DFT results

PBEsol+SOC run on wurtzite GaP (space group P63mc), (10-10) surface, 16.6 Å film finished: CBM depth below vacuum = 3.91 eV; vs experiment: GaP (zincblende, F-43m): electron affinity = 3.8 eV (298 K)
RPBE run on InGaN2 (space group Cm), (010) surface, 5.0 Å film finished: CBM depth below vacuum = 4.48 eV
LDA run on SnO2 (tin oxide) (space group #186), isolated sheet, number of layers: 1 finished: cleaving energy = 0.21 J/m^2
PBEsol run on Rh3Si2 (rhodium silicide) (space group #164), Si_{Rh}[0] center (11-fold site), supercell of 30 atoms, under silicon-rich conditions finished: defect formation energy = 1.14 eV
PBEsol run on Si3C(11-20) surface (space group #160), 8.2 Å thick finished: surface energy σ = 1.04 J/m^2
PBE run on ZrO2 (zirconium oxide) (space group #137), (100)-oriented surface, 9.0 Å thick (remark: doubtful: it includes the strain energy of another functional's geometry) finished: surface energy σ = 1.29 J/m^2; vs experiment: ZrO2 (tetragonal, P42/nmc): mean surface energy = 0.9 J/m² (nanostructure, surface enthalpy, nanocrystalline samples, area from XRD crystallite size, oxide melt solution calorimetry)
PBEsol+D3 run on ordered Mg0.5Zn0.5Se(11-20) surface (space group #160), 6.1 Å thick finished: valence band maximum below the vacuum level = 5.72 eV
LDA run on LiGaGe (space group F-43m) finished: DOS near EF (about ±0.4 eV) = 0.067 states/eV per atom
PBEsol run on Mg4AlIn3P4O20 (space group #1) finished: mean nearest-neighbour (NN) distance of indium for a coordination number of 4 = 2.035 angstrom
PBE run on L10 FePd(110) surface, 15.3 Å thick finished: magnetic moment = 1.66 μB/atom
vdW-DF-C09 run on ordered InP0.75As0.25 (space group #160), V_{In}[0] center (site 3 of 4), 32-atom supercell under +1% (0001) biaxial strain ({111} of the parent cubic lattice), pure-element chemical potentials (remark: doubtful: it includes the strain energy of another functional's geometry) finished: defect formation energy = 3.59 eV
PBE run on Ge5Si(010) surface (space group #44), H-terminated 12.1 Å slab finished: valence band maximum below the vacuum level = 4.43 eV
PBE run on Sb4Se3Te3 (space group Pm), sheet, 2 layers finished: directionally averaged hole effective mass (harmonic mean) = 0.296 m₀
PBEsol run on NaCl-type RbH finished: εs = 8.4
PBEsol run on CeFeSi (cerium iron silicide) (space group #129), (100)-oriented surface, 6.0 Å thick finished: largest single-site spin moment (m_max) = 0.000 Bohr magnetons
PBE run on YScN2 (yttrium scandium nitride) (space group #123), (110)-oriented surface, 9.5 Å thick finished: CBM depth below vacuum = 3.01 eV
r2SCAN+rVV10 run on 3R-WS2 (space group #160), isolated sheet, layer count 2 (remark: doubtful) finished: CBM depth below vacuum = 3.89 eV
PBE run on intermetallic NbMo5(010) surface (space group #65), 13.3 Å thick finished: calculated electronic band gap = 0.00 eV
PBEsol run on FeNi (space group R-3m), neutral O interstitial, 32-atom cell, Ni-rich finished: defect formation energy = -0.28 eV
LDA run on fluorite-type CoSi2 (space group Fm-3m), (111) surface, 18.6 Å film (remark: doubtful: it includes the strain energy of another functional's geometry) finished: surface energy σ = 1.82 J/m^2
TPSS run on InAlO3 (space group Cm) (remark: doubtful: it includes the strain energy of another functional's geometry) finished: E_f = -2.22 eV per atom
LDA run on CaPd2As2 (calcium palladium arsenide), (100)-oriented film, thickness t ≈ 9 Å (ordered-cell indices) finished: work function Φ = 4.39 eV
PET-OMat-S (machine-learned potential) run on Y3InGa2N6 (space group Cm) finished: E_f = -0.79 eV per atom
rigid-ion Morse (force field) run on ZnSnO3 (space group C2/m), (100) surface, 19.0 Å film finished: surface energy σ = 1.03 J/m^2
r2SCAN run on PtSeTe, sheet (remark: doubtful) finished: CBM depth below vacuum = 4.72 eV
vdW-DF-cx run on BP, (110) film, about 10 Å thick, with As for the outermost P finished: CBM depth below vacuum = 4.67 eV
PBE run on YSc2N3 (space group C2/m) finished: cell length a = 5.699 angstrom, lattice parameter b = 9.875 angstrom, c lattice constant = 5.693 angstrom, D_calc = 4.856 g/cm³, mean nearest-neighbour distance = 2.287 angstrom, conventional unit-cell parameter β = 109.5 degrees
PBEsol run on Ge7Si5 (space group #8) finished: VRH shear modulus G = 52.37 GPa, VRH Young's modulus = 128.9 GPa, VRH Poisson's ratio = 0.230, Vickers hardness predicted by an empirical model = 7.909 GPa
PBEsol run on cinnabar-type HgSe(10-10) surface (space group #152), 9.8 Å thick finished: surface energy σ = 0.35 J/m^2
PBE+D3(BJ) run on BiSb3Te6 (space group Cm), neutral Sb vacancy (site 2 of 3), 30-atom cell finished: average outward displacement of the defect's nearest neighbors = -0.063 angstrom, greatest distance moved by any host atom = 0.149 angstrom
PBE+D3(BJ) run on w-BN (space group P63mc), S substituting for N, 1 in 36 (remark: doubtful: it includes the strain energy of another functional's geometry) finished: ΔE_sub = 8.71 eV
revPBE run on alpha-Ge, P_{Ge} center, on 1 of 32 sublattice sites finished: DOS near EF (about ±0.4 eV) = 0.132 states/eV per atom